DFT results

1. RbHgMnCl5 (C2/c): r²SCAN+U+rVV10 atomic volume 28.6 Å³/atom
2. Ca5Sb4 (Cmce): r²SCAN+rVV10 atomic volume 30.2 Å³/atom
3. Np4NaO12 (P-1): r²SCAN+U atomic volume 16.3 Å³/atom
4. Fe2CuS4 (R3m): r2SCAN atomic volume 15.5 Å³/atom
5. KMn(HCO2)3 (C2/c): r²SCAN+U atomic volume 12.3 Å³/atom
6. AlZn2Mg5Ca2 (P4/mbm): r2SCAN atomic volume 23.0 Å³/atom
7. GaCu3La2Ge4 (P-4m2): r2SCAN atomic volume 18.6 Å³/atom
8. MgTi5Co6 (Immm): r2SCAN atomic volume 13.3 Å³/atom
9. Y2Al2Ge3 (C2/m): r2SCAN atomic volume 21.3 Å³/atom
10. NiSiSb (P21/c): r2SCAN atomic volume 17.1 Å³/atom
11. ThCdBa2Te5 (Cmc21): r²SCAN+rVV10 atomic volume 36.8 Å³/atom
12. Ga2TlKCl8 (R-3): r²SCAN+rVV10 atomic volume 28.3 Å³/atom
13. GaAu3Ca2 (Cm): r2SCAN atomic volume 21.8 Å³/atom
14. SnRh2Ac (R-3m): r2SCAN atomic volume 22.9 Å³/atom
15. Mn2AuN (P21/m): r2SCAN atomic volume 13.0 Å³/atom
16. Ba2MgAs2 (P21/c): r²SCAN+rVV10 atomic volume 31.7 Å³/atom
17. Na2InVCl6 (P1): r²SCAN+U+rVV10 atomic volume 25.2 Å³/atom
18. PmCN2Cl (P21/m): r2SCAN atomic volume 15.1 Å³/atom
19. K3MnNp2Te6 (C2/m): r²SCAN+rVV10 atomic volume 34.8 Å³/atom
20. C10H12Br8MnN6 (P-1): r²SCAN+rVV10 atomic volume 15.0 Å³/atom
21. CrInMgS4 (Imma): r2SCAN atomic volume 20.7 Å³/atom
22. Ti3K2Cl9 (P-1): r²SCAN+U+rVV10 atomic volume 25.6 Å³/atom
23. Hf4N3 (C2/m): r2SCAN atomic volume 13.2 Å³/atom
24. K3CrP2O8 (C2/m): r²SCAN+U atomic volume 13.2 Å³/atom
25. Bi4RbS6 (Cmcm): r²SCAN+rVV10 atomic volume 26.9 Å³/atom
26. SnGaRhNiLa (P4/nmm): r2SCAN atomic volume 19.5 Å³/atom
27. NiPdZnAl (P4mm): r2SCAN atomic volume 12.9 Å³/atom
28. CuYBaSe3 (Cmcm): r²SCAN+rVV10 atomic volume 25.5 Å³/atom
29. ReEu3O6 (P21/c): r2SCAN atomic volume 14.0 Å³/atom
30. Sr2RbSbO5 (Immm): r2SCAN atomic volume 16.1 Å³/atom
31. Pd2SbO6 (P42/mnm): r2SCAN atomic volume 11.2 Å³/atom
32. Fe3Mn3Si2 (R3m): r2SCAN atomic volume 11.9 Å³/atom